Crystal	Symmetry	System	Theory	Remark	Result
In7GaP7Sb	Cm, No. 8	neutral P vacancy defect (site 4 of 7), 32-atom cell, from the pure elements	HSE06 hybrid DFT	doubtful: it includes the strain energy of another functional's geometry	formation energy 2.76 eV
ScTiGe4(010) surface	Amm2, No. 38	3.7 Å film	MACE-MPA-0 (machine-learned potential)	-	surface energy 1.25 J/m²
KCd2Zn2As3	R-3m	(11-20) surface, 10.5 Å film	SG4	-	ionization potential 3.89 eV
Zr2Pt2GaBi	I-42d	Si substituting for Ga, 1 in 4	r2SCAN meta-GGA	-	substitution energy 0.82 eV
AlNbCN	P3m1, No. 156	Hf-on-Nb substitution (next to 1 C and 4 N), 1 in 12	HSE06 hybrid DFT	-	substitution energy -0.85 eV
FePd2Ni5	I4/mmm, No. 139	neutral Ni vacancy defect (next to 4 Fe and 8 Ni), 32-atom cell	HISS	doubtful: the cells may be in different spin or electronic states, so their differences needn't come from the stated change	density of states within about 0.4 eV of the Fermi level 0.275 states/eV per atom; spin polarisation near the Fermi level -14.97 %; net spin moment of the cell 32.3 μB; largest spin moment on one atom 3.326 μB
HfMo2O8	P-3m1	sheet, 2 layers	MS0	-	mean electron effective mass 0.68 electron masses
BaAgGa3	I4mm	(100) surface, 9.0 Å film	HSE06 hybrid DFT	-	computed band gap 0.00 eV
4H(b)-tantalum diselenide	-	Cu-on-Ta substitution (site 2 of 2), 1 in 12	r2SCAN meta-GGA	-	density of states within about 0.4 eV of the Fermi level 0.542 states/eV per atom
Ti2PdN	P63/mmc	neutral Pd interstitial, 32-atom cell, from the pure elements	DFT-LDA	doubtful: it includes the strain energy of another functional's geometry	formation energy 3.24 eV
ordered Mg2.5Zn0.5Ag	Pbam, No. 55	Cd-on-Zn substitution, 1 in 4	DFT (PBEsol)	-	density of states within about 0.4 eV of the Fermi level 0.298 states/eV per atom
Y4Se3O2	C2/m, No. 12	P-on-Se substitution (6-fold site), 1 in 9	DFT (PBEsol)	-	density of states within about 0.4 eV of the Fermi level 0.278 states/eV per atom